Simulation summary

Compound & Case & Functional & Remark & Result \\
\hline
clean In$_{0.5}$Ga$_{0.5}$As(110) & surface Ga atom (bonded to 3 As, and to O of the adsorbate; 0.6 Å below the adsorbate-free surface's top heavy atom) beside intact adsorbed acetic acid, surface concentration Γ = 0.69 nm⁻² & r2SCAN ΔSCF on r2SCAN+rVV10 geometries & its lab check passed, but had no case like this; the alloy is an ordered stand-in & Ga 2p3/2 relative binding energy (substrate line set to zero) 0.14 eV; initial-state contribution to the Ga 2p3/2 core-level shift relative to the substrate peak -0.21 eV; final-state contribution to the Ga 2p3/2 core-level shift relative to the substrate peak 0.35 eV \\
a-InGaZnO$_4$ functionalized with OH at 6.9 groups/nm² & surface Ga atom (bonded to 3 O, and to N of the adsorbate; 1.1 Å below the adsorbate-free surface's top heavy atom) beside intact adsorbed SiH2(NHtBu)2, surface concentration Γ = 0.43 nm⁻² & PBEsol ΔSCF on r2SCAN+rVV10 geometries & its lab check passed, but had no case like this; one small patch, and a learned potential made the glass; the surface is metastable, as it has a lower form; a bond of the surface opens & Ga 2p3/2 relative binding energy (substrate line set to zero) 0.57 eV \\
bare (010) β-Ga$_2$O$_3$ & surface Ga atom (bonded to 3 O, and to O of the adsorbate; 0.1 Å above the adsorbate-free surface's top heavy atom) beside intact adsorbed hexafluoroacetylacetone (enol), surface concentration Γ = 0.73 nm⁻² & PBEsol ΔSCF on r2SCAN+rVV10 geometries & its lab check passed, but had no case like this; the surface is metastable, as it has a lower form; at best metastable, as a reacted form is lower; a bond of the surface opens & Ga 2p3/2 relative binding energy (substrate line set to zero) 0.48 eV \\